First-principles data

Task: estimate the r2SCAN result for V6Mo5Ge [Immm].
Answer: ε1 at 633 nm -1.9 and imaginary part of the dielectric function at 633 nm 31

Q: What does r2SCAN give for Y3IrC4 [Immm]?
A: The ε1 at 633 nm is 8.0 and the imaginary part of the dielectric function at 633 nm is 9.6.